Simulation summary

Cs2Sr3I8 (C2/m)
functional: r²SCAN shifted to the HSE06 gap+SOC
long-wavelength index of refraction: 1.75
optical permittivity ε_opt: 3.06
n(589 nm): 1.79
Δn(λ → ∞): 0.004
589 nm birefringence: 0.004
νd: 25

Na2MnGeF6 (R3)
functional: r²SCAN+U shifted to the HSE06 gap
long-wavelength index of refraction: 1.57
optical permittivity ε_opt: 2.47
n(589 nm): 1.60
Δn(λ → ∞): 0.003
589 nm birefringence: 0.001
νd: 33

Sb6O5F8 (P1)
functional: r²SCAN+rVV10 shifted to the HSE06 gap
long-wavelength index of refraction: 1.86
optical permittivity ε_opt: 3.46
n(589 nm): 1.91
Δn(λ → ∞): 0.086
589 nm birefringence: 0.096
νd: 26

Rb8H3Cl4F (R-3m)
functional: r²SCAN+rVV10 shifted to the HSE06 gap
long-wavelength index of refraction: 1.56
optical permittivity ε_opt: 2.45
n(589 nm): 1.59
Δn(λ → ∞): 0.005
589 nm birefringence: 0.005
νd: 33

BiPdSbO6 (P312)
functional: r²SCAN shifted to the HSE06 gap
long-wavelength index of refraction: 2.51
optical permittivity ε_opt: 6.32
n(589 nm): 2.79
Δn(λ → ∞): 0.082
589 nm birefringence: 0.055
E_onset (direct absorption, α = 1/μm): 2.59 eV

LiHCl2 (Cm)
functional: r²SCAN+rVV10 shifted to the HSE06 gap
long-wavelength index of refraction: 1.60
optical permittivity ε_opt: 2.57
n(589 nm): 1.62
Δn(λ → ∞): 0.162
589 nm birefringence: 0.172
νd: 50

SrLaAlO4 (I4mm)
functional: r²SCAN shifted to the HSE06 gap
long-wavelength index of refraction: 1.94
optical permittivity ε_opt: 3.77
n(589 nm): 1.97
Δn(λ → ∞): 0.027
589 nm birefringence: 0.028
νd: 46
experiment: SrLaAlO4 (I4/mmm): refractive index 1.9663 (at 589 nm, middle principal value); SrLaAlO4 (tetragonal, I4/mmm): electronic permittivity 4.2 (along a, infrared reflectance)

PbSbO2I (Cmcm)
functional: r²SCAN shifted to the HSE06 gap
long-wavelength index of refraction: 2.46
optical permittivity ε_opt: 6.04
n(589 nm): 2.61
Δn(λ → ∞): 0.141
589 nm birefringence: 0.165
E_onset (direct absorption, α = 1/μm): 3.18 eV